DFT results

Compound; Theory; Remark; Result
the gas-phase reaction [GaMe2(OEt)]2 → 2 GaMe2(OEt); ωB97M-V//PBE0-D3(BJ); not checked against measurements; "Δ_dissH(298 K) 191.6 kJ/mol; Gibbs free energy of reaction at 298 K and 1 bar 127 kJ/mol; Gibbs free energy of reaction at 500 K and 1 bar 84 kJ/mol; Gibbs free energy of reaction at 700 K and 1 bar 42 kJ/mol"
the gas-phase reaction [InMe2(vinyl)]2 → 2 InMe2(vinyl); r2SCAN-D4//PBE0-D3(BJ); not checked against measurements; Δ_dissH(298 K) 87.6 kJ/mol
gas-phase reaction [Cu(OAc)]2 → 2 Cu(OAc); r2SCAN-D4//PBE0-D3(BJ); not checked against measurements; Δ_dissH(298 K) 417.0 kJ/mol
gas-phase reaction [LuCl3]2 → 2 LuCl3; r2SCAN-D4//PBE0-D3(BJ); not checked against measurements; Δ_dissH(298 K) 224.3 kJ/mol
the gas-phase reaction [LaBr3]2 → 2 LaBr3; PBE0-D3(BJ); not checked against measurements; "Δ_dissH(298 K) 188.8 kJ/mol; ΔS of reaction at T = 298 K and p = 1 bar 176 J/(mol K)"
gas-phase reaction [PbBr2]2 → 2 PbBr2; r2SCAN-D4//PBE0-D3(BJ); not checked against measurements; Δ_dissH(298 K) 118.7 kJ/mol
gas-phase reaction [In(NEt2)]2 → 2 In(NEt2); ωB97M(2)//PBE0-D3(BJ); not checked against measurements; Δ_dissH(298 K) 107.7 kJ/mol
gas-phase reaction [AlI3]2 → 2 AlI3; r2SCAN-D4//PBE0-D3(BJ); -; Δ_dissH(298 K) 97.4 kJ/mol
gas-phase reaction [CuI]2 → 2 CuI; ωB97M-V//PBE0-D3(BJ); not checked against measurements; "Δ_dissH(298 K) 223.0 kJ/mol; Gibbs free energy of reaction at 298 K and 1 bar 180 kJ/mol; Gibbs free energy of reaction at 500 K and 1 bar 150 kJ/mol; Gibbs free energy of reaction at 700 K and 1 bar 120 kJ/mol"
gas-phase reaction [IrCl(PF3)2]2 → 2 IrCl(PF3)2; ωB97M(2)//PBE0-D3(BJ); not checked against measurements; Δ_dissH(298 K) 229.8 kJ/mol
gas-phase reaction [AlHCl2]2 → 2 AlHCl2; r2SCAN-D4//PBE0-D3(BJ); not checked against measurements; Δ_dissH(298 K) 126.3 kJ/mol
gas-phase reaction [Y(SH)3]2 → 2 Y(SH)3; ωB97M(2)//PBE0-D3(BJ); not checked against measurements; Δ_dissH(298 K) 280.0 kJ/mol
gas-phase reaction [GaH2Et]2 → 2 GaH2Et; CCSD(T)//PBE0-D3(BJ); not checked against measurements; Δ_dissH(298 K) 109.9 kJ/mol
gas-phase reaction [Mo(NH2)4]2 → 2 Mo(NH2)4; r2SCAN-D4//PBE0-D3(BJ); "not checked against measurements; the functionals disagree widely; the program warned about an electronic state"; Δ_dissH(298 K) 273.8 kJ/mol
gas-phase reaction [VF4]2 → 2 VF4; CCSD(T)//PBE0-D3(BJ); "not checked against measurements; a ground state's spin is unsure"; Δ_dissH(298 K) 56.0 kJ/mol
gas-phase reaction [LaPh3]2 → 2 LaPh3; r2SCAN-D4//PBE0-D3(BJ); not checked against measurements; Δ_dissH(298 K) 246.4 kJ/mol
gas-phase reaction [Mg(OEt)2]2 → 2 Mg(OEt)2; r2SCAN-D4//PBE0-D3(BJ); not checked against measurements; Δ_dissH(298 K) 287.1 kJ/mol
gas-phase reaction Ru3F15 → 3 RuF5; rev-vdW-DF2//PBE0-D3(BJ); "not checked against measurements; a ground state's spin is unsure"; enthalpy change of dissociation at 298 K 283.5 kJ/mol
the gas-phase reaction [RhCl(PF3)2]2 → 2 RhCl(PF3)2; ωB97M-V//PBE0-D3(BJ); not checked against measurements; "Δ_dissH(298 K) 238.0 kJ/mol; Gibbs free energy of reaction at 298 K and 1 bar 170 kJ/mol; Gibbs free energy of reaction at 500 K and 1 bar 122 kJ/mol; Gibbs free energy of reaction at 700 K and 1 bar 75 kJ/mol"
the gas-phase reaction [AlH2Me]2 → 2 AlH2Me; CCSD(T)//PBE0-D3(BJ); not checked against measurements; Δ_dissH(298 K) 145.2 kJ/mol
the gas-phase reaction [Hf(nPr)4]2 → 2 Hf(nPr)4; PBE0-D3(BJ); not checked against measurements; "Δ_dissH(298 K) 51.9 kJ/mol; ΔS of reaction at T = 298 K and p = 1 bar 245 J/(mol K)"
gas-phase reaction [Cu(OH)]2 → 2 Cu(OH); ωB97M-V//PBE0-D3(BJ); "not checked against measurements; unsure, as CCSD(T) disagrees"; "Δ_dissH(298 K) 189.4 kJ/mol; Gibbs free energy of reaction at 298 K and 1 bar 147 kJ/mol; Gibbs free energy of reaction at 500 K and 1 bar 117 kJ/mol; Gibbs free energy of reaction at 700 K and 1 bar 89 kJ/mol"
the gas-phase reaction [Sn(NEtMe)2]2 → 2 Sn(NEtMe)2; ωB97M(2)//PBE0-D3(BJ); not checked against measurements; Δ_dissH(298 K) 131.5 kJ/mol
gas-phase reaction [BMe2(NEt2)]2 → 2 BMe2(NEt2); ωB97M(2)//PBE0-D3(BJ); not checked against measurements; Δ_dissH(298 K) 22.1 kJ/mol
gas-phase reaction [Hf(SH)4]2 → 2 Hf(SH)4; ωB97M-V//PBE0-D3(BJ); not checked against measurements; "Δ_dissH(298 K) 142.3 kJ/mol; Gibbs free energy of reaction at 298 K and 1 bar 75 kJ/mol; Gibbs free energy of reaction at 500 K and 1 bar 30 kJ/mol; Gibbs free energy of reaction at 700 K and 1 bar -15 kJ/mol"
the gas-phase reaction [GaI3]2 → 2 GaI3; r2SCAN-D4//PBE0-D3(BJ); -; Δ_dissH(298 K) 68.4 kJ/mol
gas-phase reaction [Y(OSiMe3)3]2 → 2 Y(OSiMe3)3; ωB97M-V//PBE0-D3(BJ); not checked against measurements; "Δ_dissH(298 K) 313.2 kJ/mol; Gibbs free energy of reaction at 298 K and 1 bar 215 kJ/mol; Gibbs free energy of reaction at 500 K and 1 bar 146 kJ/mol; Gibbs free energy of reaction at 700 K and 1 bar 79 kJ/mol"
gas-phase reaction [BCl2Br]2 → 2 BCl2Br; CCSD(T)//PBE0-D3(BJ); "not checked against measurements; the dimer is a loose pair"; Δ_dissH(298 K) 9.3 kJ/mol
gas-phase reaction [ZnCl(OiPr)]2 → 2 ZnCl(OiPr); r2SCAN-D4//PBE0-D3(BJ); not checked against measurements; Δ_dissH(298 K) 185.5 kJ/mol
gas-phase reaction [La(OEt)3]2 → 2 La(OEt)3; PBE0-D3(BJ); not checked against measurements; "Δ_dissH(298 K) 209.8 kJ/mol; ΔS of reaction at T = 298 K and p = 1 bar 245 J/(mol K)"
gas-phase reaction [Cd(NH2)2]2 → 2 Cd(NH2)2; r2SCAN-D4//PBE0-D3(BJ); not checked against measurements; Δ_dissH(298 K) 118.3 kJ/mol
gas-phase reaction [B(OMe)3]2 → 2 B(OMe)3; CCSD(T)//PBE0-D3(BJ); "not checked against measurements; the dimer is a loose pair"; Δ_dissH(298 K) 24.8 kJ/mol